The (11-20) surface of A-type Y2O3 (space group P-3m1) (7.3 Å film) was studied in HSE06@PBE, where its computed band gap equals 4.22 eV. In the lab, bulk Y2O3 (cubic, Ia-3) shows a band gap of 5.6 eV.
Within DFT-PBEsol, rhombohedral CoAg (space group #166) is found to have a computed band gap of 0.00 eV.
Within DFT-HSE06, In2TeS (space group Pmn21) (remark: doubtful: the k-points may have missed a band edge, or a crossing of bands) is found to have a computed band gap of 0.97 eV.
Within DFT-HSE06, K2PdAs2 (space group Cmcm) is found to have a computed band gap of 1.56 eV.
the orthorhombic CoWP(0 1 0) surface (space group #62) (thickness t = 3.7 Å) was studied in rev-vdW-DF2, where its computed band gap equals 0.00 eV.
the rhombohedral TiHfCN(112̄0) surface (space group #160) (thickness t = 6.3 Å) was studied in DFT-PBE, where its computed band gap equals 0.00 eV.
ZnZrO3 (space group C2/m) was studied in PBE0+D3(BJ)-ATM, where its computed band gap equals 5.73 eV.
the γ-TiAl(1 1 0) surface (thickness t = 4.0 Å) was studied in WC, where its computed band gap equals 0.00 eV. In experiments on bulk TiAl (phase not stated), the band gap is 0 eV (metallic, no gap).
A two-dimensional (2D) nanosheet of rhombohedral ScSbSeTe₂ (space group #160) (1-layer) was studied in HSEsol, where its computed band gap equals 1.49 eV.
Within HSE06@PBE, HfSiC2 (space group P63mc) is found to have a computed band gap of 1.75 eV.
Within PBE+D3(BJ), monoclinic AsSbSTe₂ (space group #12) (remark: doubtful: the gap is so narrow that the bands may be crossed or inverted) is found to have a computed band gap of 0.12 eV.
Within r²SCAN+rVV10, the cubic Al₃Ni(1 1 1) surface (space group #221) (thickness t = 13.3 Å) is found to have a computed band gap of 0.00 eV. Measurements on bulk Al3Ni (Pnma) find a band gap of 0 eV (metallic, no gap).